wurtzite ZnO in P6_3mc, (N_O + Zn_i) complex, charge +2, spin 1/2, about C1 symmetry, nucleus: Zn with 4 O at 1.92 to 2.26 Å, 1 N at 2.11 Å and 5 Zn at 2.48 to 2.65 Å, part of the defect, 2.11 Å from the atom with the most spin by PBEsol on HSE06 geometries (remark: the sign means little, as η is near 1) => quadrupole coupling constant of ⁶⁷Zn 16.5 MHz
InGaZnO4 in P2/m, Tc on Ga's site, Ga and Zn ordered in rows, charge +2, spin 1, about Cs symmetry, nucleus: Zn with 4 O at 1.93 to 2.05 Å, 3.29 Å from the atom with the most spin, mean of 2 alike by hybrid DFT (HSE06) => quadrupole coupling constant of ⁶⁷Zn 12.8 MHz, asymmetry parameter of the electric-field-gradient (EFG) tensor 0.68, spin-up minus spin-down electron count in the atom's Voronoi cell 0.004 electrons, s contribution to the site's PAW-sphere spin magnetisation 0.002 electrons, p-orbital spin population in the atom's PAW sphere 0.001 electrons